DFT results

[r²SCAN+rVV10] otherwise H-covered Si(001)-2×1, reaction GeH3CH3(g) → GeH2CH3* + H* (dissociative adsorption) at neighbouring atoms of two dimers in one row (bare Si and bare Si), 2.36 nm² cell: d(Ge–Si) at the TS (bond formed) = 3.38 Å, d(H–Si) at the TS (bond formed) = 1.70 Å, transition-state interatomic distance of the Ge–H bond broken in the reaction = 1.72 Å, νi(TS), lower bound = 51 cm-1
[r2SCAN] NiSi (space group Pnma), free-standing 0.84 nm thick (001) film, atomic layers: 12, termination: Si on Ni (both surfaces), as-cut outer layer spacing: 0.59 Å, adsorbate: Cl (ordered, top surface), coverage: 5.9 atoms/nm², temperature: 300 K, current direction: [010] (remark: not checked against measurements): σ/σ_bulk in the constant relaxation time approximation with τ = τ_bulk = 0.811
[r2SCAN] O-vacancy–H complex near the interface of non-crystalline Al2O3 on ZnO(11-20), 0.5 Å into the a-Al2O3 from interface 1 (remark: one site in one model; the passivant doesn't stay bonded at the defect; its depth differs with its charge; this method missed its lab check): O–H separation at charge state +3 = 0.983 Å, harmonic O-H stretch frequency at charge +3 = 3344 cm-1, anharmonic O–H stretching frequency, charge state +3 = 3040 cm-1, harmonic O–deuterium stretch wavenumber, q = +3 = 2435 cm-1, O-D stretch frequency including anharmonicity, defect charge +3 = 2275 cm-1
[rev-vdW-DF2] clean nickel (111) surface, ordered monolayer of the sulfonic acid C12H26O3S (R-SO3H → RSO3* + ½ H2, R = dodecyl), coverage 3.21 molecules nm⁻², 1 per surface cell (remark: not checked against measurements; uncertain by about 0.2 μB): spin moment change Δms of the FM slab on coating = 0.2 μB per molecule